When NiPd (P4mm) is calculated with SCAN (remark: doubtful: it includes the strain energy of another functional's geometry), the E_rel (reference: P4/mmm ordering, 22% unlike pairs) is -21.32 meV atom⁻¹.